LaNiRhSnSb (P4/nmm) was studied in DFT (r2SCAN), where its main component V$_{zz}$ of the EFG tensor at Sb equals -17.9 ×10²¹ V/m², its η$_{Q}$(Sb) equals 0.00, its abs(C$_{Q}$) for Sb equals 235 MHz and its Sb NQR frequency ν$_{NQR}$ (highest line) equals 70.5 MHz. ClI$_{3}$U (C2/m) was studied in r2SCAN+rVV10, where its main component V$_{zz}$ of the EFG tensor at Cl equals 2.63 ×10²¹ V/m², its η$_{Q}$(Cl) equals 0.08, its abs(C$_{Q}$) for Cl equals 5.19 MHz and its Cl NQR frequency ν$_{NQR}$ (highest line) equals 2.60 MHz. Within DFT (r2SCAN), RuV$_{2}$W (P4/mmm) is found to have a main component V$_{zz}$ of the EFG tensor at V of 0.01 ×10²¹ V/m², a main component V$_{zz}$ of the EFG tensor at W of 13.3 ×10²¹ V/m², a η$_{Q}$(W) of 0.00, a main component V$_{zz}$ of the EFG tensor at Ru of -4.43 ×10²¹ V/m², a η$_{Q}$(Ru) of 0.00 and an abs(C$_{Q}$) for Ru of 49.3 MHz. C$_{3}$H$_{14}$Cl$_{5}$N (Cc) was studied in r2SCAN+rVV10, where its main component V$_{zz}$ of the EFG tensor at N equals -1.36 ×10²¹ V/m², its η$_{Q}$(N) equals 0.05, its abs(C$_{Q}$) for N equals 0.673 MHz and its N NQR frequency ν$_{NQR}$ (highest line) equals 0.513 MHz. Within DFT (r2SCAN), S$_{4}$Se$_{3}$SiY$_{8}$ (R$\bar{3}$m) is found to have a main component V$_{zz}$ of the EFG tensor at Si of -0.05 ×10²¹ V/m², a η$_{Q}$(Si) of 0.00, a main component V$_{zz}$ of the EFG tensor at Se of -2.29 ×10²¹ V/m² and a η$_{Q}$(Se) of 0.71. Within DFT (r2SCAN), ThRh4B4 (P42/nmc) is found to have a main component V$_{zz}$ of the EFG tensor at Th of -19.0 ×10²¹ V/m², a η$_{Q}$(Th) of 0.00, an abs(C$_{Q}$) for Th of 1427 MHz, a Th NQR frequency ν$_{NQR}$ (highest line) of 428 MHz, a main component V$_{zz}$ of the EFG tensor at Rh of -3.55 ×10²¹ V/m² and a η$_{Q}$(Rh) of 0.18. Ac$_{2}$BiIrO$_{8}$ (P$\bar{1}$) was studied in DFT (r2SCAN), where its main component V$_{zz}$ of the EFG tensor at Bi equals 48.6 ×10²¹ V/m², its η$_{Q}$(Bi) equals 0.65, its abs(C$_{Q}$) for Bi equals 496 MHz, its Bi NQR frequency ν$_{NQR}$ (highest line) equals 79.7 MHz, its main component V$_{zz}$ of the EFG tensor at Ac equals 19.2 ×10²¹ V/m² and its η$_{Q}$(Ac) equals 0.59. Within DFT (r2SCAN), InLa$_{4}$Mg$_{3}$ (R$\bar{3}$m) is found to have a main component V$_{zz}$ of the EFG tensor at In of -0.65 ×10²¹ V/m², a η$_{Q}$(In) of 0.00, an abs(C$_{Q}$) for In of 12.0 MHz and an In NQR frequency ν$_{NQR}$ (highest line) of 2.01 MHz. Ta2NiP (Amm2) was studied in DFT (r2SCAN), where its main component V$_{zz}$ of the EFG tensor at Ni equals -2.23 ×10²¹ V/m², its η$_{Q}$(Ni) equals 0.91, its abs(C$_{Q}$) for Ni equals 8.75 MHz, its Ni NQR frequency ν$_{NQR}$ (highest line) equals 4.95 MHz, its main component V$_{zz}$ of the EFG tensor at P equals -1.24 ×10²¹ V/m² and its η$_{Q}$(P) equals 0.80. C$_{6}$Ca$_{3}$Fe$_{2}$MgO$_{18}$ (P$\bar{1}$) was studied in r2SCAN+U, where its main component V$_{zz}$ of the EFG tensor at Mg equals -0.22 ×10²¹ V/m², its η$_{Q}$(Mg) equals 0.36, its abs(C$_{Q}$) for Mg equals 1.05 MHz, its Mg NQR frequency ν$_{NQR}$ (highest line) equals 0.309 MHz, its main component V$_{zz}$ of the EFG tensor at Fe equals 19.1 ×10²¹ V/m² and its η$_{Q}$(Fe) equals 0.14. Within r2SCAN+rVV10, AsBaCa$_{2}$Sb (P4mm) is found to have a main component V$_{zz}$ of the EFG tensor at As of 5.41 ×10²¹ V/m², a η$_{Q}$(As) of 0.00, an abs(C$_{Q}$) for As of 40.7 MHz and an As NQR frequency ν$_{NQR}$ (highest line) of 20.3 MHz. Within DFT (r2SCAN), Ba3In2Al2 (C2/m) is found to have a main component V$_{zz}$ of the EFG tensor at In of -14.3 ×10²¹ V/m², a η$_{Q}$(In) of 0.84, an abs(C$_{Q}$) for In of 267 MHz, an In NQR frequency ν$_{NQR}$ (highest line) of 41.8 MHz, a main component V$_{zz}$ of the EFG tensor at Al of 1.53 ×10²¹ V/m² and a η$_{Q}$(Al) of 0.59. Pd$_{3}$Si$_{2}$Sr (P6/mmm) was studied in DFT (r2SCAN), where its main component V$_{zz}$ of the EFG tensor at Sr equals 5.96 ×10²¹ V/m², its η$_{Q}$(Sr) equals 0.00, its abs(C$_{Q}$) for Sr equals 44.0 MHz, its Sr NQR frequency ν$_{NQR}$ (highest line) equals 7.33 MHz, its main component V$_{zz}$ of the EFG tensor at Pd equals -1.41 ×10²¹ V/m² and its η$_{Q}$(Pd) equals 0.73. Al$_{5}$Rh$_{4}$Ru (P4/mmm) was studied in DFT (r2SCAN), where its main component V$_{zz}$ of the EFG tensor at Ru equals 5.18 ×10²¹ V/m², its η$_{Q}$(Ru) equals 0.00, its abs(C$_{Q}$) for Ru equals 57.6 MHz and its Ru NQR frequency ν$_{NQR}$ (highest line) equals 17.3 MHz. FrH$_{3}$K$_{2}$ (P$\bar{3}$m1) was studied in r2SCAN+rVV10, where its main component V$_{zz}$ of the EFG tensor at Fr equals -26.9 ×10²¹ V/m², its η$_{Q}$(Fr) equals 0.00, its main component V$_{zz}$ of the EFG tensor at K equals 0.91 ×10²¹ V/m², its η$_{Q}$(K) equals 0.00, its abs(C$_{Q}$) for K equals 1.32 MHz and its K NQR frequency ν$_{NQR}$ (highest line) equals 0.661 MHz. Within DFT (r2SCAN), Ag$_{4}$Sb (I4/m) is found to have a main component V$_{zz}$ of the EFG tensor at Ag of 1.11 ×10²¹ V/m², a η$_{Q}$(Ag) of 0.42, a main component V$_{zz}$ of the EFG tensor at Sb of -3.59 ×10²¹ V/m², a η$_{Q}$(Sb) of 0.00, an abs(C$_{Q}$) for Sb of 47.1 MHz and a Sb NQR frequency ν$_{NQR}$ (highest line) of 14.1 MHz. Within r2SCAN+rVV10, La3ZnO (Cmcm) is found to have a main component V$_{zz}$ of the EFG tensor at Zn of 4.41 ×10²¹ V/m², a η$_{Q}$(Zn) of 0.86, an abs(C$_{Q}$) for Zn of 13.0 MHz, a Zn NQR frequency ν$_{NQR}$ (highest line) of 3.52 MHz, a main component V$_{zz}$ of the EFG tensor at O of 0.26 ×10²¹ V/m² and a η$_{Q}$(O) of 0.08. Within DFT (r2SCAN), YPS (P4/nmm) is found to have a main component V$_{zz}$ of the EFG tensor at Y of 4.04 ×10²¹ V/m², a η$_{Q}$(Y) of 0.00, a main component V$_{zz}$ of the EFG tensor at P of -15.0 ×10²¹ V/m², a η$_{Q}$(P) of 0.00, a main component V$_{zz}$ of the EFG tensor at S of -1.84 ×10²¹ V/m² and a η$_{Q}$(S) of 0.00. Within r2SCAN+U, NiGeIrO6 (P-31c) is found to have a main component V$_{zz}$ of the EFG tensor at Ni of -0.65 ×10²¹ V/m², a η$_{Q}$(Ni) of 0.40, an abs(C$_{Q}$) for Ni of 2.55 MHz, a Ni NQR frequency ν$_{NQR}$ (highest line) of 1.31 MHz, a main component V$_{zz}$ of the EFG tensor at Ge of 1.96 ×10²¹ V/m² and a η$_{Q}$(Ge) of 0.44. Within r2SCAN+rVV10, Cl$_{7}$Ga$_{2}$In (Pna2$_{1}$) is found to have a main component V$_{zz}$ of the EFG tensor at In of 1.80 ×10²¹ V/m², a η$_{Q}$(In) of 0.99, an abs(C$_{Q}$) for In of 33.7 MHz and an In NQR frequency ν$_{NQR}$ (highest line) of 5.13 MHz. Within DFT (r2SCAN), PScSe (P4/nmm) is found to have a main component V$_{zz}$ of the EFG tensor at Se of -0.93 ×10²¹ V/m² and a η$_{Q}$(Se) of 0.00. Ge$_{2}$S$_{3}$Sc$_{6}$Si (C2/m) was studied in DFT (r2SCAN), where its main component V$_{zz}$ of the EFG tensor at Ge equals -3.30 ×10²¹ V/m², its η$_{Q}$(Ge) equals 0.08, its abs(C$_{Q}$) for Ge equals 15.6 MHz, its Ge NQR frequency ν$_{NQR}$ (highest line) equals 2.60 MHz, its main component V$_{zz}$ of the EFG tensor at Si equals -1.20 ×10²¹ V/m² and its η$_{Q}$(Si) equals 0.21. Al$_{4}$BeSc$_{5}$ (P4/mmm) was studied in DFT (r2SCAN), where its main component V$_{zz}$ of the EFG tensor at Be equals 0.19 ×10²¹ V/m², its η$_{Q}$(Be) equals 0.00, its abs(C$_{Q}$) for Be equals 0.240 MHz and its Be NQR frequency ν$_{NQR}$ (highest line) equals 0.120 MHz. K2WOCl5 (I4mm) was studied in r2SCAN+U+rVV10, where its main component V$_{zz}$ of the EFG tensor at O equals -5.91 ×10²¹ V/m², its η$_{Q}$(O) equals 0.00, its abs(C$_{Q}$) for O equals 3.66 MHz and its O NQR frequency ν$_{NQR}$ (highest line) equals 1.10 MHz.